Bi2Se2Te (Pm); r²SCAN+D3(BJ); shear modulus (Hill average) 18.92 GPa; Young's modulus (Hill average) 47.13 GPa; Poisson's ratio (Hill average) 0.245
RuIrNi3Al5 (P4mm), under biaxial strain of +2% in the (001) plane; PBEsol (remark: doubtful); energy relative to the unstrained cell 6.254 meV/atom
Co5Pb (Cmmm); MACE-MPA-0 (machine-learned potential); volume 13.1 Å³/atom
CoAg6Al (P4/mmm), under biaxial strain of +2.25% in the (001) plane; MACE-MPA-0 (machine-learned potential); energy relative to the unstrained cell 4.029 meV/atom; mean in-plane stress, positive in tension 1.562 GPa
U2Co3Si (P63/mmc), +3.6% biaxial strain in the (0001) plane; LDA; net moment 0.05 μB/atom
Ti5Al3 (I4/mcm); PET-OMat-S (machine-learned potential); bulk modulus 108 GPa
Hf3RhCo2Al3 (P-62m); HSE06 (remark: doubtful: it relaxed to a cell whose proportions differ from the given one's by over 8%); density of states within about 0.2 eV of the Fermi level 0.183 states/eV per atom
Pb4Sn2S3Se3 (Cm); mBJ; hole mass (harmonic mean over directions) 0.209 m_e